First-principles data

Formula; Symmetry; Case; Functional; Remark; Result
Ru2Al3; I4/mmm; off-center substitutional F at the Al site, the 4e Al site; RPBE; not checked against measurements; "defect formation energy relative to the lowest-energy F site at the Ru-rich limit where a native defect becomes spontaneous 0.00 eV; defect formation energy relative to the lowest-energy F site at the Al-rich limit where a native defect becomes spontaneous 3.23 eV; formation energy above that of the most favorable F site, for chemical potentials at the middle of their allowed range 1.50 eV"
IrAl; Pm-3m; F_{Ir} defect; GGA-PBEsol; "not checked against measurements; may not be converged with the cell's size"; "defect formation energy relative to the lowest-energy F site at the Ir-rich limit where a native defect becomes spontaneous 0.00 eV; defect formation energy relative to the lowest-energy F site at the Al-rich limit where a native defect becomes spontaneous 0.00 eV; formation energy above that of the most favorable F site, for chemical potentials at the middle of their allowed range 0.00 eV"